Calculated properties

1. monoclinic hafnium oxide, Fe_{Hf} defect, charge +2, spin 3, about C1 symmetry, nucleus: Fe with 6 O at 1.80 to 2.21 Å, part of the defect and with the most spin: PBEsol on HSE06 geometries (remark: transition-metal guests' couplings missed their lab check; a lower, rearranged state exists; not a gapped ground state in this method; the orbital term is left out, and may be large) isotropic ⁵⁷Fe hyperfine coupling a -7.90 MHz, axial ⁵⁷Fe hyperfine coupling b (A∥ = a + 2b) 2.51 MHz
2. anatase (titanium dioxide), Fe_{Ti} defect, charge +1, spin 3/2, about D2d symmetry, nucleus: Fe with 6 O at 1.85 to 1.86 Å, part of the defect and with the most spin: PBEsol on HSE06 geometries (remark: transition-metal guests' couplings missed their lab check; a lower, rearranged state exists; the orbital term is left out, and may be large) isotropic ⁵⁷Fe hyperfine coupling a -13.6 MHz, axial ⁵⁷Fe hyperfine coupling b (A∥ = a + 2b) 0.06 MHz
3. cassiterite (tin dioxide), Fe_{Sn} defect, charge +1, spin 3/2, about D2h symmetry, nucleus: Fe with 6 O at 1.90 to 1.93 Å, part of the defect and with the most spin: DD-PBE0 on HSE06 geometries (remark: transition-metal guests' couplings missed their lab check; the ground state is unsure; the orbital term is left out, and may be large) isotropic ⁵⁷Fe hyperfine coupling a -15.1 MHz, axial ⁵⁷Fe hyperfine coupling b (A∥ = a + 2b) 0.55 MHz